Calculated properties

When UMn2Si2 in I4/mmm is calculated with DFT-r2SCAN, the formation energy is -0.47 eV per atom. As measured, FeOF (tetragonal, P42/mnm) has an ordered moment of 4.8 μB (for Fe, neutron diffraction). When FeOF in P21/c is calculated with r2SCAN+U, the largest atomic moment is 3.81 μB, the magnetisation is 0.00 T and the lead of parallel spins over the best other order is -255 meV per magnetic atom. When ordered K0.2Li0.8Br in P21 (compare: mixture) is calculated with DFT-PBE, the volume in PBE is 29.11 Å³ per atom and the formation energy in PBE is -1.595 eV per atom. When LiLuO2 in P2/m is calculated with DFT-HSE06, the computed least direct gap is 5.67 eV, the density is 7.05 g/cm³ and the energy above competing phases is 90 meV/atom. We ran r2SCAN+rVV10 on WO(PO4) in Pnma (remark: the magnetic order is undecided) and found that its net magnetic moment is 0.14 μB per atom. We ran DFT-r2SCAN on RbCr2OS2 in Pmma and found that its volume is 18.8 Å³ per atom. When Mn3FeO7(OH) in Pm is calculated with DFT-r2SCAN, the largest atomic moment is 3.79 μB, the magnetisation is 0.20 T and the lead of parallel spins over the best other order is -70 meV per magnetic atom. When PbFe2O4 in P6322 is calculated with r2SCAN+U, the computed least direct gap is 2.85 eV. We ran DFT-r2SCAN on LiSrCaAu in F-43m and found that its net magnetic moment is 0.00 μB per atom. When RuTeSe in Pca21 is calculated with DFT-r2SCAN, the formation energy is -0.44 eV per atom. We ran DFT-r2SCAN on LiTlO2 in R-3m and found that its density is 8.49 g/cm³ and its cohesive energy is 3.57 eV/atom. We ran DFT-r2SCAN on KPN2 in I-42d and found that its volume is 12.4 Å³ per atom. We ran DFT-r2SCAN on BaSrPb in F-43m and found that its volume is 47.5 Å³ per atom. We ran DFT-r2SCAN on Cs3Sc4S8 in R-3m and found that its net magnetic moment is 0.00 μB per atom. When ordered EuI1.5Br0.5 in Pmc21 is calculated with r2SCAN+rVV10, the shear modulus is 12 GPa and the Young's modulus is 31 GPa. When NaScO2 in Fd-3m is calculated with DFT-r2SCAN, the density is 3.61 g/cm³, the energy above competing phases is 14 meV/atom and the cohesive energy is 5.80 eV/atom.